r2SCAN gives a (001) slab of Ga<sub>3</sub>Ru in P4<sub>2</sub>/mnm, tetragonal (terminated by RuGa over Ga) a work function of 4.4 eV.